Simulation summary

an interstitial N2 molecule in amorphous InGaZnO4 (cooled at 3 K/ps), mean over sites beside voids
functional: HSE06 (relaxed in HSE06)
remark: a learned potential made the glass; not checked against measurements; a lower hop is often missed; one hop doesn't show how mobile it is
lowest Em (single N₂ hop, q = 0): 1.71 eV

interstitial O in non-crystalline In-Ga oxide of metal ratio In:Ga = 3:1, averaged over sites
functional: HSE06 (relaxed in HSE06)
remark: a learned potential made the glass; not checked against measurements; it may sooner change its charge at some sites; a lower hop is often missed
lowest single-hop barrier (charge -2, the spare oxide ion moves on): 0.90 eV

interstitial O in non-crystalline Ga-Zn oxide of metal ratio Ga:Zn = 5:1, averaged over sites
functional: DFT-HSE06
remark: a learned potential made the glass; not checked against measurements; it may sooner change its charge at most sites; a lower hop is often missed
lowest single-hop barrier (charge 0, the O-O bond passes to another pair of O): 1.40 eV

interstitial F in amorphous In-Ga-Zn oxide (In:Ga:Zn = 5:1:3), mean over sites
functional: DFT-HSE06
remark: a learned potential made the glass; not checked against measurements; a lower hop is often missed; one hop doesn't show how mobile it is
lowest barrier to a single site-to-site hop of F, q = -1: 0.96 eV